Computed values

formula & system & functional & remark & 0/-1 transition energy above the valence-band top of single-layer MoS$_2$ [eV] \\
\hline
an O dangling bond (backed by one Si) near the interface of amorphous SiO2 on monolayer MoS2 & 2.4 Å into the amorphous SiO2 from interface 2 & TASK & one site in one model; the same calculation in HSE06 missed its lab check & 0.26 \\